Calculated properties

Within HSE06, N-site O adjacent to N-site C in BN (space group No. 216) (charge +1, spin 1/2, about C1 symmetry, nucleus: N with 4 B at 1.56 to 1.59 Å, 2.51 Å from the atom with the most spin) is found to have a principal ¹⁴N hyperfine value (smallest in size) of 2.36 MHz, a principal ¹⁴N hyperfine value (middle in size) of 2.43 MHz, a principal ¹⁴N hyperfine value (largest in size) of 11.8 MHz and a core-polarization part of the isotropic ¹⁴N hyperfine coupling of -3.02 MHz. Li on Al's site next to O on N's site in wurtzite AlN (space group P63mc) (charge +1, spin 1, about Cs symmetry, nucleus: N with 4 Al at 1.88 to 1.90 Å, 2.93 Å from the atom with the most spin, mean of 2 alike) was studied in HSE06, where its principal ¹⁴N hyperfine value (smallest in size) equals 0.11 MHz, its principal ¹⁴N hyperfine value (middle in size) equals 0.12 MHz, its principal ¹⁴N hyperfine value (largest in size) equals 3.67 MHz and its core-polarization part of the isotropic ¹⁴N hyperfine coupling equals -1.10 MHz. A N interstitial adjacent to Ga-site Ge in hexagonal GaN (charge +1, spin 1/2, about C1 symmetry, nucleus: N with 1 N at 1.33 Å and 2 Ga at 1.89 to 1.90 Å, part of the defect and with the most spin) was studied in HSE06, where its principal ¹⁴N hyperfine value (smallest in size) equals -6.30 MHz, its principal ¹⁴N hyperfine value (middle in size) equals -7.57 MHz, its principal ¹⁴N hyperfine value (largest in size) equals 77.7 MHz and its core-polarization part of the isotropic ¹⁴N hyperfine coupling equals -28.0 MHz. Si-site Ti adjacent to Si-site Al in β-Si₃N₄ (charge 0, spin 1/2, about C1 symmetry, nucleus: N with 3 Si at 1.74 to 1.76 Å, 2.86 Å from the atom with the most spin) was studied in HSE06, where its principal ¹⁴N hyperfine value (smallest in size) equals 0.37 MHz, its principal ¹⁴N hyperfine value (middle in size) equals 0.37 MHz, its principal ¹⁴N hyperfine value (largest in size) equals 16.4 MHz and its core-polarization part of the isotropic ¹⁴N hyperfine coupling equals -5.21 MHz.